| Crystal | Symmetry | System | Functional | Remark | Mean atomic volume [Å^3/atom] |
|---|---|---|---|---|---|
| Sr$_2$ZrPdO$_6$ | #225 | - | DFT (PBEsol) | - | 12.8 |
| SnSi$_3$ | #115 | at 0.5 GPa | PBEsol+SOC | - | 23.2 |
| KAg$_2$SbSe$_4$ | #121 | under biaxial strain of -0.5% in the (100) plane | DFT (PBEsol) | - | 28.0 |
| Rb$_3$K$_3$OSe$_2$ | #42 | - | SevenNet-0 (machine-learned potential) | - | 32.4 |
| BaHfS3 | R-3c | - | MS1 | - | 24.7 |
| LaCu2Zn2 | I4/mmm | +1% biaxial strain in the (110) plane | BEEF-vdW | - | 19.2 |
| Ta$_3$Nb$_3$As$_3$Sb$_2$P | #5 | under biaxial strain of -0.75% in the (001) plane | r²SCANh | - | 18.1 |
| AsRbS2 | Cc | +1% equibiaxial strain in (010) | SevenNet-0 (machine-learned potential) | - | 35.4 |
| YTiIr$_2$ | #123 | - | vdW-DF-cx | - | 16.9 |
| Ba2AlNbO6 | Fm-3m | - | PET-OMat-S+D3(BJ) (machine-learned potential) | - | 12.9 |
| VFe$_4$Pd | #216 | - | OFR2 | doubtful | 12.0 |
| 1T-hafnium disulfide | #164 | under biaxial strain of +1% in the (0001) plane | DFT-LDA | - | 20.8 |